{"formula": "O/Pt(111) at -3% strain", "xc": "HSE06 (VASP, free layers: 2, layers: 4)", "Ead of O at 1/4 ML coverage [eV]": -0.689, "differential Ead of O (θ from 1/4 to 1/2 ML) [eV]": -0.35, "E_ads(O) from 1/2 to 1 ML [eV]": 1.86, "change in work function at a coverage of 1/4 monolayer [eV]": 0.30}